Task: estimate the r²SCAN+rVV10 result for the reaction O-Co(iPr-amd)* + H2S → O-Co(SH)* + HiPr-amd (co-reactant's ligand exchange; following O-H* + Co(iPr-amd)2 → O-Co(iPr-amd)* + HiPr-amd; the grafted Co is bonded to one O and one OH of the surface; iPr-amd = N,N'-diisopropylacetamidinato) on α-cristobalite SiO2(101) with 4.9 single silanols per nm² (1.63 nm² cell) (remark: this method missed its lab check on barriers; the reference surface isn't in its lowest form; the reference surface relaxed to a lower form).
Answer: activation barrier relative to the adsorbed state 0.14 eV, E_TS relative to separated reactants -0.36 eV, energy barrier of the reverse surface reaction, from adsorbed products 0.60 eV and ΔE‡_overall, largest rise from any state to a subsequent one, desorption step included 1.28 eV

Q: What does B3LYP-D4/C-PCM give for the first intermediate in the aqueous cleavage of the Si-N bond of SiF2-NH in the ring SiF2NH(SiH2NH)3 (a cluster model of silicon nitride) by HF2⁻ (3 further explicit waters, etchant at 1 mol/L, associative path; at this point: adduct)?
A: The length of the Si–N bond to the leaving group is 1.727 Å.

Task: estimate the rev-vdW-DF2 result for SiH3N(CH3)2 adsorbed on Si-terminated tetragonal MoSi2(112) precovered with 2.4 (CH3)3CN per nm² (surface cell area 1.65 nm²).
Answer: Bader charge on the adsorbate (net) 0.00 e, change in surface work function after adsorption 0.08 eV and highest-frequency harmonic mode of the adsorbate 3010 cm^-1

Task: estimate the r²SCAN result for a tin-on-gallium substitution complexed with a vacancy on the nitrogen sublattice in wurtzite gallium nitride (minimum-energy configuration at every charge state) (remark: not checked against measurements).
Answer: relaxation volume ΔV_rel of the 0 charge state 4.4 Å³, formation energy sensitivity to equibiaxial tensile strain in the (001) plane for the defect with charge 0, ∂E_form/∂ε -64 meV/%, strain sensitivity of the defect formation energy under [100] uniaxial tensile stress, signed minimum over orientations (q = 0) -69 meV/% and strain sensitivity of the defect formation energy under [100] uniaxial tensile stress, signed maximum over orientations (q = 0) 63 meV/%

Q: What does r²SCAN+rVV10 give for a cobalt interstitial in triclinic Ge4Se3S (space group No. 2) (chemically ordered alloy)?
A: The nearest-neighbor Co-Ge distance (charge state +1) is 2.27 Å, the nearest-neighbor Co-S distance (charge state 0) is 2.21 Å and the nearest-neighbor Co-S distance (charge state -1) is 2.16 Å.

Task: estimate the harmonic transition-state theory on rev-vdW-DF2 result for the reaction Ru(cymene)(tmm)* → Ru(cyclo[C(C(CH3)2)CHCHC(CH3)CHCH])(tmm)* + H* on Ru(0001) precovered with 7.5 O per nm² (1.59 nm² cell, cymene: p-cymene, tmm: trimethylenemethane) (remark: this method missed its lab check on clean surfaces' barriers; the barrier may be too high, as the path starts above the reactants' lowest state; may be too fast, as any rise to the separated fragments isn't counted).
Answer: log10(k_f/s⁻¹) at 200 °C 1.1, log10(k_f/s⁻¹) at 300 °C 3.1 and log10(k_f/s⁻¹) at 400 °C 4.5

Q: What does r²SCAN give for an O atom (bonded to 2 In and 1 Zn; to 3 In and 1 Zn without the defect; 3.02 Å from the defect) at an O vacancy (charge 0; the missing O was bonded to 1 In and 3 Zn; nearest metals Zn at 1.6 Å, Zn at 2.1 Å, Zn at 2.3 Å, In at 2.6 Å and Zn at 3.3 Å) in amorphous In-Zn-O with In:Zn = 1:5 (remark: such values missed their lab check; a learned potential made the glass)?
A: The ¹⁷O QCC (C_Q) is 3.88 MHz and the asymmetry parameter of the nuclear quadrupole interaction is 0.24.

Task: estimate the DD-r²SCAN result for an antimony-on-yttrium substitution in cubic yttrium oxide (6-fold O-coordinated Y site, mean distance 2.28 Å, total magnetic moment 1 μB for q = -1 and 0 μB for q = -2) (remark: one charge is never the lowest (negative U); such values missed their lab check).
Answer: Franck–Condon shift d_FC in charge state -1, from the geometry of charge state -2 1.09 eV, Huang–Rhys factor in charge state -1, starting from the geometry of charge state -2 36, effective phonon energy at charge -1, -1/-2 configuration coordinate 25 meV, Franck–Condon shift d_FC in charge state -2, from the geometry of charge state -1 1.20 eV, Huang–Rhys factor in charge state -2, starting from the geometry of charge state -1 37 and effective phonon energy at charge -2, -1/-2 configuration coordinate 28 meV

Q: What does r²SCAN on HSE06 geometries give for Ti on Al's site next to Zr on Al's site in wurtzite AlN (space group P63mc) (charge -1, spin 1/2, about Cs symmetry, nucleus: Al with 4 N at 1.85 to 1.91 Å, 4.08 Å from the atom with the most spin, mean of 2 alike) (remark: the ground state is unsure)?
A: The ²⁷Al quadrupolar coupling constant is -2.51 MHz and the ∫(ρ↑ − ρ↓) dV over the atom's Voronoi cell is 0.023 electrons.

Task: estimate the HSE06 on r²SCAN geometries result for the nearest metal to an H on metal at interstitial H (charge -1) in amorphous 1:1:2 indium-gallium-zinc oxide (remark: such values missed their lab check; a learned potential made the glass; some sites include a lasting rearrangement of the glass; most sites probably have a lower form).
Answer: average magnitude of C_Q(⁷¹Ga) over 9 such Ga sites 18.0 MHz, smallest magnitude of the ⁷¹Ga quadrupole coupling constant C_Q over 9 sites where the metal is Ga 15.7 MHz, greatest absolute value of e²qQ/h (C_Q) for ⁷¹Ga among 9 such sites occupied by gallium 22.7 MHz, std. dev. (1σ) of abs(C_Q) for ⁷¹Ga over 9 sites where the atom is Ga 2.2 MHz, mean absolute value of the quadrupole coupling C_Q of ⁷¹Ga at the 4 sites bonded to 3 O atoms and 1 H atoms 17.6 MHz and mean absolute value of the quadrupole coupling C_Q of ⁷¹Ga at the 4 sites bonded to 4 O atoms and 1 H atoms 17.2 MHz

Q: What does GGA-PBEsol give for a nitrogen-on-selenium substitution complexed with a rhenium-on-tungsten substitution in 2H-tungsten diselenide (2H phase, experimental lattice parameters, 0 charge state, Cs symmetry)?
A: The average distance between the defect N atom and 2 neighboring W atoms is 2.012 Å.

Q: What does r²SCAN-D4//ωB97X-D3(BJ) give for the gas-phase addition MoO2(acac)2 + HCHO → Mo(HCOO)(acac)2(OH) (acac: acetylacetonate) (remark: not checked against measurements)?
A: The relative enthalpy of the triplet transition state for step 2 of 2 at 298 K (separated reactants = 0) is 142.6 kJ/mol.

Task: estimate the PBEsol ΔSCF on r²SCAN+rVV10 geometries result for a surface O atom (bonded to H and Ti, and to Al of the adsorbate; donating an H bond to O; 0.1 Å below the adsorbate-free surface's top heavy atom) beside the adsorbed product of the step O-H* + AlMe3 → O-AlMe2* + CH4 on hydroxylated anatase TiO2(001), with 4.7 terminal OH per nm² (coverage 0.78 per nm²) (remark: its lab check passed, but had no case like this; the real surface's full reconstruction is left out; the product may have lower forms).
Answer: O 1s core ionization energy (relative to the vacuum level of the surface with no adsorbate, calibrated using one experimental peak) 537.02 eV and O 1s binding energy shift relative to the substrate peak 1.33 eV

Task: estimate the r²SCAN molecular dynamics result for one impact of a neutral 25 eV Ar atom on monolayer of WS2 (incident along the normal, aimed at a point 0.1 Å from the middle of the widest gap between the top atoms, on a line that passes 1.73 Å from S at the top and 1.87 Å from S at the top, slab at 0 K, depths below the host's highest atom, negative above it) (remark: one trajectory, not a mean).
Answer: total kinetic energy of the slab atoms after 80.7 fs 4.67 eV, total kinetic energy of the slab atoms after 164.4 fs 7.44 eV, total kinetic energy of the slab atoms after 195.8 fs 6.69 eV, total kinetic energy of the slab atoms after 204.8 fs 6.20 eV, total kinetic energy of the slab atoms after 222.1 fs 7.95 eV and total kinetic energy of the slab atoms after 265.1 fs 6.18 eV

Q: What does r²SCAN+rVV10 give for the etch step (*N)2(*NH)SiCl + HF(g) + H2O(g) → (*N)2(*NH)SiF + HCl(g) + H2O(g) (HF replacing Cl, with H2O as the proton's relay) on β-phase Si3N4 (0001) surface functionalized with chlorine at 6.0 atoms/nm² and NH at 6.0 groups/nm² (1.50 nm² surface cell) (remark: charges from the smooth valence density)?
A: The Bader charge of the reacting Si atom at the transition state is 3.04 e, the Bader charge of the reacting Cl atom at the transition state is -0.70 e, the Bader charge of the reacting F atom at the transition state is -0.84 e and the Bader charge of the reacting O atom at the transition state is -1.30 e.

Task: estimate the DD-r²SCAN result for interstitial N in monoclinic ZrO2 (space group P21/c) (net spin 1 μB at charge +2 and 0 μB at charge +1) (remark: such values missed their lab check).
Answer: vertical photoluminescence energy for electron capture at charge +2 1.39 eV and vertical optical transition energy for electron ionization at q = +1 5.32 eV

Q: What does r²SCAN+rVV10 give for SiMe3(NMe2) adsorbed on fluorinated wurtzite ZnO(0001), with 5.6 bridging F per nm² (intact molecule, surface coverage 0.92 nm^-2) (remark: the slab has an unscreened polarization field; a bond of the surface opens)?
A: The Bader charge on the adsorbate (net, positive for electron loss) is 0.19 e and the ΔE_vac on adsorption is -0.93 eV.

Q: What does rev-vdW-DF2//r²SCAN+rVV10 give for the etch step (*Ge)2(*SiCl)GeCl → the surface without it + GeCl2(g) (GeCl2 leaving, with its neighbour's Cl) on Si0.5Ge0.5(100) (2×1) reconstruction with one Cl on each atom of the dimers (site Ge initially bonded to Cl (2.16 Å), Ge (2.44 Å), Ge (2.45 Å) and Si (2.47 Å), 1.22 nm² cell) (remark: r2SCAN+rVV10 missed its lab check on barriers; for the first to leave a perfect terrace; no saddle was found; one random arrangement of the alloy)?
A: The E_a is 3.80 eV.

Q: What does rev-vdW-DF2 give for the decomposition of chemisorbed or physisorbed SiClI to surface-bound SiCl and I on Co/Si-terminated CoSi2(110)?
A: The length of the breaking Si-I bond in the transition state is 3.34 Å, the magnitude of the TS imaginary frequency with the slab atoms held fixed is 39 cm^-1, the q_Bader(ads) at the TS is -0.31 e and the ΔZPE‡ (forward) is -0.01 eV.

Q: What does r²SCAN-D4/SMD//B3LYP-D4 give for the aqueous cleavage of the Si-Si bond of Si(OH)3-SiH2F (a cluster model of silicon) by HF2⁻ (3 further explicit waters, etchant at 1 mol/L, associative path) (remark: this method missed its lab check)?
A: The Gibbs free energy of association of the separated reactants into the reactant complex at 25 °C is 1.2 kJ/mol, the Gibbs free energy change at 25 °C from the separated reactants to transition state 1 (Si-F bond-forming step) is 35.5 kJ/mol, the relative Gibbs energy of intermediate 1 (adduct, 25 °C, separated reactants = 0) is 13.0 kJ/mol, the Gibbs free energy of TS2 (Si–Si bond cleavage) relative to the separated reactants at 25 °C is 53.9 kJ/mol, the relative Gibbs energy ΔG of INT2 (bond cleaved, incoming group bound to the central atom, 25 °C, separated reactants as zero) is 19.3 kJ/mol and the G_rel of the 3rd TS (H transfer, T = 25 °C, zero at separated reactants) is 14.1 kJ/mol.

Task: estimate the r²SCAN result for an O atom (bonded to 4 Ga; 2.67 Å from the defect) at interstitial H (charge +1; as a hydroxyl; nearest metals Ga at 2.3 Å, Ga at 2.6 Å, Ga at 2.8 Å, Ga at 2.8 Å and Ga at 2.8 Å) in amorphous In-Ga-O with In:Ga = 1:5 (remark: such values missed their lab check; a learned potential made the glass).
Answer: ¹⁷O QCC (C_Q) 2.23 MHz and asymmetry parameter of the nuclear quadrupole interaction 0.73

Task: estimate the HSE result for a nitrogen-on-oxygen substitution complexed with a nitrogen-on-oxygen substitution in theta-alumina (charge -1, spin 1/2, on the O site with 3 Al at a mean 1.79 Å and the O site with 3 Al at a mean 1.79 Å, about C2h symmetry, nucleus: O with 3 Al at 1.75 to 1.87 Å, 3.04 Å from the atom with the most spin, mean of 2 alike) (remark: this charge is never the stable one).
Answer: ¹⁷O isotropic hyperfine coupling constant -2.53 MHz, uniaxial hyperfine constant b of the oxygen-17 nucleus (A∥ = a + 2b) -1.58 MHz, e²qQ/h for ¹⁷O 3.99 MHz, nuclear quadrupole coupling asymmetry η 0.30, ∫(ρ↑ − ρ↓) dV over the atom's Voronoi cell 0.010 electrons and p-projected spin magnetization within the atom's PAW sphere 0.007 electrons

Task: estimate the HSE result for a carbon interstitial in 3C-silicon carbide (net spin moment: 1 μB for charge +1, 2 μB for charge 0) (remark: the spin is unsure; such values missed their lab check).
Answer: Franck–Condon shift d_FC in charge state +1, from the geometry of charge state 0 0.53 eV, Huang–Rhys factor in charge state +1, starting from the geometry of charge state 0 7.9, effective phonon energy at charge +1, +1/0 configuration coordinate 62 meV, Franck–Condon shift d_FC in charge state 0, from the geometry of charge state +1 0.53 eV, Huang–Rhys factor in charge state 0, starting from the geometry of charge state +1 7.9 and effective phonon energy at charge 0, +1/0 configuration coordinate 62 meV

Task: estimate the r²SCAN+rVV10 result for a bilayer of GaSe-type GaInS2 (S-Ga-In-S from the bottom) midway between AbbA BccB and AbbA CaaC stacking (sites lettered from the bottom, anions in capitals) (remark: not checked against measurements).
Answer: energy referenced to the AbbA BccB configuration 17.00 meV per unit cell, perpendicular distance between facing atomic planes of neighbouring layers 3.221 Å and ΔV (top vacuum − bottom vacuum) -780.5 mV

Task: estimate the transition-state theory on RPBE with r²SCAN+rVV10's prefactor result for an individual F atom on the (211) surface of Mo (remark: the same calculation in r2SCAN+rVV10 missed its lab check on barriers).
Answer: jump rate per path along the easiest diffusion direction at 25 °C 1.1e+08 s⁻¹, jump rate per path along the easiest diffusion direction at 100 °C 9.9e+08 s⁻¹, jump rate per path along the easiest diffusion direction at 250 °C 1.3e+10 s⁻¹ and jump rate per path along the easiest diffusion direction at 400 °C 5.2e+10 s⁻¹

Q: What does HSE06 on r²SCAN geometries give for an In atom (bonded to 5 O at 2.06 to 2.24 Å) (the higher in coupling of 2 such) in amorphous In-Zn-O with In:Zn = 2:1 (defect-free, melt-quenched sample 8) (remark: such values missed their lab check, which had only other elements; a learned potential made the glass)?
A: The ¹¹⁵In quadrupolar coupling constant C_Q is 104 MHz.

Q: What does HISS give for an O vacancy near the interface of an Al2O3 and SiO2 bilayer on Si(001), Al2O3 outermost (2.2 Å into amorphous SiO2 from interface 3 (second SiO2/Al2O3 interface), site bonded to 1 Al and 1 Si) (remark: one site in one model; a metastable level in HSE06; the same calculation in HSE06 missed its lab check)?
A: The defect level (+2/+1) above E_V of silicon is 0.14 eV.

Q: What does r²SCAN+rVV10//rev-vdW-DF2 give for CH3CHNCH3* dissociating to CH3CNCH3* + H* on Al/Cu-terminated η2-CuAl(001) (b < c < a) (remark: the same calculation in rev-vdW-DF2 missed its lab check)?
A: The energy barrier for the surface reaction from the adsorbed initial state is 0.49 eV and the E_TS − E(gas-phase reactant) is -1.31 eV.

Task: estimate the HSE result for an N vacancy with added OH near the interface of Si3N4 on the polar faces of GaN (interface 1 (Si3N4 on Ga-polar GaN(0001)), 1.4 Å into the GaN) (remark: one site in one model; the passivant doesn't stay bonded at the defect).
Answer: net magnetic moment (spin only) in charge state +2 0.00 μB

Q: What does HSE give for a hafnium-on-magnesium substitution in periclase (magnesium oxide) (charge +1, spin 1/2, about D4h symmetry, nucleus: O with 1 Hf at 2.08 Å and 5 Mg at 2.14 to 2.17 Å, 2.08 Å from the atom with the most spin, mean of 2 alike)?
A: The ¹⁷O isotropic hyperfine coupling constant is 1.60 MHz, the uniaxial hyperfine constant b of the oxygen-17 nucleus (A∥ = a + 2b) is -0.74 MHz, the e²qQ/h for ¹⁷O is 0.77 MHz, the nuclear quadrupole coupling asymmetry η is 0.00, the ∫(ρ↑ − ρ↓) dV over the atom's Voronoi cell is 0.005 electrons and the p-projected spin magnetization within the atom's PAW sphere is -0.007 electrons.

Q: What does HISS give for Hf on Ga's site near the interface of amorphous HfO2 on amorphous InGa3Zn2O8 (1.4 Å into the amorphous InGa3Zn2O8 from interface 1, at a site bonded to 5 O, Fermi level at the VBM of amorphous InGa3Zn2O8, against hcp Hf and α-Ga) (remark: one site in one model; includes a wider rearrangement of the stack; not converged with the cell's size; a hybrid's energy for a metal is a doubtful reference; not checked against measurements)?
A: The ΔE_f, charge state +1 is -9.35 eV.

Q: What does optB88-vdW//rev-vdW-DF2 give for Al(CH3)2Cl adsorbed on the Al/Ni-terminated (110) surface of NiAl precovered with 1.2 iPr-dad per nm² (1.64 nm² cell, iPr-dad: 1,4-diisopropyl-1,4-diazabutadiene) (remark: the same calculation in rev-vdW-DF2 missed its lab check on clean surfaces)?
A: The energy of adsorption (negative = exothermic) is -1.51 eV.